{"compound": "Re on Mo's site in free-standing monolayer MoS2 (2H) under 2% biaxial tension", "method": "rev-vdW-DF2", "remark": "depends on the cell's size; a lower bound, as the guest's own compounds aren't counted; not checked against measurements", "E_form (neutral, Mo-rich, hcp Re reservoir) [eV]": 1.76, "E_form (neutral, S-rich, hcp Re reservoir) [eV]": -0.88}